DFT (r2SCAN) gives a Ga atom (bonded to 4 O; 3.59 Å from the defect) at interstitial H (charge +1; as a hydroxyl; nearest metals Zn at 2.4 Å, In at 2.4 Å, In at 2.7 Å, In at 2.8 Å and In at 3.0 Å) in amorphous In-Ga-Zn oxide (In:Ga:Zn = 4:2:3) (remark: not checked against measurements; a learned potential made the glass; without the cell's charged background, about 0.2 eV higher per unit of positive charge; with the core hole its sign may differ) a Ga 1s BE shift (initial state only) vs. mean Ga BE of the defect-free film of -0.25 eV and an initial-state Ga 1s core-level binding energy shift relative to the same atom in the defect-free structure of 0.03 eV.
r2SCAN+rVV10 predicts that the reaction Si-N + NH3 → Si-NH2 + H-N of one molecule with one Si-N bond in SiN:H (amorphous, H content 20 at.%, model Si44N62H26) (cleavage of one 1.78 Å bond selected for a low-lying TS, attacked Si coordinated to 1 H and 3 N, departing N to 3 Si at 107° and 120° relative to the cleaved bond) (remark: the glass is a bond-switching model) has a zero-point energy correction to the pre-reaction complex energy (relative to the free gas and the empty glass) of 0.13 eV and a zero-point energy correction to the reaction energy (relative to the free gas and the empty glass) of 0.09 eV.
RPBE//rev-vdW-DF2 predicts that EtCp* → cyclo[C(CHCH3)CHCHCHCH]* + H* on Mo(110) (remark: not checked against measurements) has a reaction energy at infinite separation of the adsorbed species of -0.25 eV.
ωB97M-V/SMD//B3LYP-D4 gives the aqueous cleavage of the Ga-As bond of GaCl2(H2O)-AsH2 (a cluster model of GaAs) by acid hydrolysis with H3O⁺ (3 further explicit waters, etchant at 1 mol/L, hydrolysis) (remark: this method missed its lab check; includes the metal's uptake of water; the metal may hold too few waters) an electronic energy of the entrance-channel complex relative to the separated-reactant asymptote of -46.3 kJ mol⁻¹, an electronic energy of the first transition state relative to the separated reactants (H transfer) of 7.8 kJ/mol, an electronic energy of the intermediate relative to the separated reactants (with the bond whole and no new group other than water on the metal) of -30.2 kJ/mol, a ΔE_elec of the Ga–As bond-breaking transition state TS2 vs. separated reactants of -25.3 kJ mol⁻¹ and a ΔE_elec of the product complex vs. separated reactants of -35.7 kJ mol⁻¹.
r2SCAN+rVV10 predicts that a freestanding (0001)-oriented film of wurtzite GaN (P63mc, 2 cation layers thick) (bare, faces named by its polarization as cut) (remark: this method missed its lab check; the film left that phase as it relaxed, and what it became depends on the search) has a percentage change from bulk in the separation of cation layers 1 and 2 (labelled from the positively polarised face) of -8.2 %.
LAK on r2SCAN geometries predicts that an O atom (bonded to 2 In, 1 Ga and 1 Zn at 1.85 to 2.31 Å) in amorphous phase of In-Ga-Zn-O with 3:1:2 cation stoichiometry (undefected host, quenched structure no. 2) (remark: such values missed their lab check; a learned potential made the glass) has a NQCC C_Q for ¹⁷O of 2.27 MHz.
rev-vdW-DF2 gives a bilayer of α-In2Se3 (fourfold side down) on α-In2Se3 (fourfold side up) midway between AcBbA BcCaB and AcBbA CaAbC stacking (under -2% biaxial strain, stacking listed bottom to top, anions in uppercase) (remark: not checked against measurements; a layer's own planes slip at some shifts, so it may keep its form only by symmetry; sensitive to the choice of valence shells) a total energy with respect to the AcBbA BcCaB configuration of 17.91 meV per unit cell and an interlayer separation measured between the facing planes of atoms of 3.189 angstrom.
RPBE + Boltzmann transport predicts that LaPd (space group Cmcm) (remark: the same calculation in r2SCAN missed its lab check) has an a-axis phonon-limited resistivity at 295 K of 21.4 μΩ cm, a ρ_b(295 K), phonon-limited of 26.6 μΩ cm, a ρ_ph along the c axis at 295 K of 15.4 μΩ cm and a direction-averaged phonon-limited resistivity at 295 K of 20.1 μΩ cm.
rev-vdW-DF2 predicts that an adlayer of atomic Si on Si-terminated tetragonal WSi2(112) (slab cell with a surface area of 1.24 nm²) (remark: at best metastable in rev-vdW-DF2) has an eΦ at an adsorbate coverage of 19.3 per nm² of 4.40 eV and a q_Bader per adsorbate (average, 19.3 nm⁻²) of 0.00 e.
transition-state theory on HSE06-D3(BJ)//r2SCAN+rVV10 gives the reaction C6H4N3* + H2 → benzotriazole + H* at a full inhibitor layer of benzotriazole (bound by benzotriazole + OH* → C6H4N3* + H2O; 3.6 per nm²) on amorphous Al2O3 with 7.2 OH/nm² (A = 1.11 nm², P = 10 Pa) (remark: r2SCAN+rVV10 missed its lab check on layers' densities and losses; one patch of a glass that a learned potential made; other bonds change too; the slab has a lower form) a log10 of the backward rate constant (s⁻¹) at 250 °C of 4.1, an activation energy from the local Arrhenius slope for gaseous product desorption at 250 °C of 1.34 eV, a log10 of the desorption rate constant of the gaseous product in s⁻¹ at 250 °C of 5.2 and a log10 of the reaction probability at 250 °C of -17.2.
RPBE on rescaled r2SCAN geometries gives a free-standing [110] NW (diameter 0.48 nm) of Ag (space group Fm-3m) (3 atoms per period) a DOS at E_F of 0.603 states/(eV atom).
PBE0-D3(BJ) gives gaseous ScCl3(OH2) a r_min(Sc–Cl), centre to ligand of 2.284 angstrom, a longest Sc-Cl bond length, centre to ligand of 2.300 angstrom, a Sc-O bond distance, center to ligand of 2.178 angstrom, a partial charge on the central Sc from IAO population analysis of 1.26 e and a Bader charge of the central Sc atom of 2.02 e.
transition-state theory with Eckart tunneling on PBE0-D3(BJ)//ωB97X-D3(BJ) gives the gas-phase abstraction CuCl + H → Cu + HCl (remark: not checked against measurements; in ωB97M-V at 300 °C it's limited by collisions, so only an upper bound; overstated, as the saddle lies below the reactants) a log10(k_∞/cm³ molecule⁻¹ s⁻¹) at 100 °C of -8.7, a log10(k_∞/cm³ molecule⁻¹ s⁻¹) at 200 °C of -8.6, a log10(k_∞/cm³ molecule⁻¹ s⁻¹) at 300 °C of -8.6 and a log10(k_∞/cm³ molecule⁻¹ s⁻¹) at 400 °C of -8.5.
RPBE//rev-vdW-DF2 gives MoOCl* → MoO* + Cl* on the Si-terminated tetragonal MoSi2(112) surface (remark: this method puts whole depositions too far uphill) a reaction energy at infinite separation of the adsorbed species of 0.02 eV.
PBE0-D3(BJ)//ωB97X-D3(BJ) gives gaseous GeFCl3 (name: trichlorofluorogermane) a vertical ionisation energy (VIE) of 11.85 eV.
harmonic transition-state theory on r2SCAN+rVV10//rev-vdW-DF2 predicts that the reaction H2* → 2 H* on Al-terminated θ-CuAl2(001) (remark: the same calculation in rev-vdW-DF2 missed its lab check on barriers) has a base-10 logarithm of the forward reaction rate constant in s⁻¹ at 200 °C of 4.7, a base-10 logarithm of the forward reaction rate constant in s⁻¹ at 300 °C of 5.5, a base-10 logarithm of the forward reaction rate constant in s⁻¹ at 400 °C of 6.1, a log10 of the backward rate constant in site⁻¹ s⁻¹ at 300 °C and unit coverages of 7.6 and a reactive sticking coefficient at 300 °C (log10) of -5.8.
DFT (PBEsol) predicts that hydrogen atoms inserted at random interstitial positions in Co (space group P63/mmc) (concentration of 3.1 per 100 lattice sites, magnetic moments initialized parallel) has a DOS at E_F of 0.82 states/(eV atom).
ωB97X-D3(BJ) (ωB97X-V for some structures) predicts that the reactant complex of the gas-phase oxidative addition Ru(cymene) + SiH2Cl2 → RuH(SiHCl2)(cymene) (triplet; cymene: p-cymene) has a relative entropy at 298 K and 1 bar (vs. separated reactants) of -158.4 J/(mol K).
DFT (r2SCAN) predicts that an H atom (of a hydroxyl; nearest O at 0.972 and 2.40 Å; its O has Ga at 1.85 Å (which has 4 O), Zn at 2.18 Å (5 O)) at interstitial H (charge +1; as a hydroxyl; nearest metals Ga at 2.4 Å, Zn at 2.5 Å, Ga at 3.1 Å, In at 3.2 Å and Zn at 3.7 Å) in amorphous phase of In-Ga-Zn-O with 3:2:1 cation stoichiometry (remark: such values missed their lab check, which had only other elements; a learned potential made the glass) has a ²H QCC (C_Q) of 0.283 MHz and an electric-field-gradient (EFG) asymmetry η of 0.06.
rev-vdW-DF2 predicts that PtSi (201) (space group Pnma) (outer planes as cut: Pt/Si/Si/Pt at depths of 0.0/0.3/0.6/0.9 Å, axes: 5.7 × 3.6 × 6.0 Å) (remark: not checked against measurements) has a specific surface energy of 1.67 J/m².
hybrid DFT (HSE06) predicts that O vacancy near the amorphous SiO2/amorphous InGaZnO4 interface (0.8 Å deep in a-InGaZnO4, measured from interface 1) (remark: one site in one model; one charge is only metastable; a lower structure may be missing; this method missed its lab check) has a (+2/+1) charge transition level above the VBM of amorphous InGaZnO4 of 3.78 eV.
rev-vdW-DF2 predicts that the dissociation of adsorbed Ta(CH3O)5 into adsorbed Ta(CH3O)4 and CH3O on the Si-terminated TaSi2(10-12) surface (remark: this method missed its lab check) has a reaction barrier measured from the adsorbed reactant of 0.01 eV and a TS energy vs. gas-phase reactant of -1.73 eV.
HSE06+rVV10 on r2SCAN+rVV10 geometries gives one Ag atom on free-standing graphene with a N-substituted C monovacancy (3 N atoms replacing the rim atoms) (remark: not checked against measurements) a permeation barrier across the sheet, referenced to the landing site of 4.75 eV.
r2SCAN+rVV10 gives lone titanium adatom on suspended monolayer 1H-MoS2 with one oxygen dopant replacing an S atom of the upper face (remark: this method missed its lab check) a ΔE_TS for atom permeation, referenced to the gas-phase atom of -0.71 eV, a saddle-point energy for Ti permeation through the sheet, relative to bulk Ti of 4.17 eV and an energy at the top of the pass-through path measured from the adatom state on the pristine monolayer of 1.73 eV.
rev-vdW-DF2 predicts that an adsorption layer of CH3O on the molybdenum/nitrogen-terminated (001) facet of beta-phase Mo2N (slab cell with a surface area of 1.08 nm²) (remark: the surface itself rearranges; a forced packing, past saturation) has an eΦ at an adsorbate coverage of 12.0 per nm² of 3.21 eV, a q_Bader per adsorbate (average, 12.0 nm⁻²) of -0.54 e, an eΦ at an adsorbate coverage of 13.0 per nm² of 3.14 eV and a q_Bader per adsorbate (average, 13.0 nm⁻²) of -0.56 e.
B3LYP-D4/C-PCM with no outer waters predicts that [Cu(H3SiO4)2(H2O)4](aq) (octahedral, doublet, ligand bound by 2 O, protonated at O ×6; ligand, in any protonation state: silicate) has a shortest Cu–O(ligand) bond length of 1.920 angstrom, a longest bond length from Cu to the ligand's O of 1.926 Å, a length of the shortest Cu–OH₂ bond of 2.096 angstrom and a greatest copper–oxygen bond length to an aqua ligand of 2.568 angstrom.
DFT (r2SCAN) gives V_Y-V_Si divacancy in YSi (space group Cmcm) (remark: not checked against measurements; a lower path may exist; uses lower magnetic states in which it wasn't relaxed) a migration volume ΔV_m (∥ a) of -2.9 Å^3, an attempt frequency for hops along the a axis (Vineyard theory) of 570 THz and a magnitude of the unstable-mode frequency at the saddle point along the a direction of 4.4 THz.
hybrid DFT (HSE06) predicts that substitutional Hf on the Mg site in sellaite (MgF2) (using elemental reference phases for the atomic chemical potentials) (remark: a hybrid suits this metal reservoir poorly; not checked against measurements) has an E_form (E_F at midgap) of 0.09 eV, a most stable charge state with the Fermi level at midgap of 2 e, a defect formation energy at the valence band maximum (q = +2) of -9.37 eV, a defect formation energy at the valence band maximum (q = +1) of -3.31 eV, a defect formation energy at the valence band maximum (q = 0) of 5.16 eV and a defect formation energy at the valence band maximum (q = -1) of 14.05 eV.
DD-PBE0 on HSE06 geometries gives interstitial Co in diamond cubic Si (space group Fd-3m) (charge +1, spin 1, about Td symmetry, nucleus: Co with 10 Si at 2.42 to 2.74 Å, part of the defect and with the most spin) (remark: not checked against measurements) a quadrupolar coupling constant C_Q of ⁵⁹Co of 0.00 MHz.
hybrid DFT (HSE06) predicts that substitutional Bi on the In site in ZnInGaO4 (space group R3m) (remark: spin-orbit coupling matters here, and is left out; the host's gap may be too narrow) has a (2+/0) level relative to the valence band maximum of 1.60 eV and a (2+/0) level's depth below the conduction band minimum of 1.44 eV.
B3LYP-D4/C-PCM with no outer waters gives [Hf(SO4)2(H2O)4](aq) (dodecahedral, singlet, ligand bound by 4 sulfuryl O; ligand, in any protonation state: sulfate) a length of the O–H bond to the most positive H atom of 0.972 angstrom, a zero-point vibrational energy (ZPVE) of 353.0 kJ mol⁻¹ and a coordination number of hafnium of 8.
ωB97X-D3(BJ) predicts that gaseous [CuF]2 (name: copper monofluoride dimer) has a least positive Hirshfeld partial charge among the copper atoms of 0.31 e, a highest net charge on an individual copper atom from Hirshfeld population analysis of 0.51 e, a least positive Hirshfeld partial charge among the fluorine atoms of -0.46 e and a highest net charge on an individual fluorine atom from Hirshfeld population analysis of -0.36 e.